DFT results

DD-PBE0 on HSE06 geometries gives the (N_C–N_i) defect complex in 4H-SiC (4H polytype, charge +1, spin 1/2, on the quasi-cubic site of C, about Cs symmetry, nucleus: C with 1 N at 1.38 Å and 2 Si at 1.80 Å, with the most spin) an A_iso(¹³C) of 57.5 MHz, a dipolar ¹³C hyperfine coupling constant T (A∥ = a_iso + 2T) of 62.6 MHz and a site spin magnetisation (Voronoi-cell integration) of 0.643 electrons.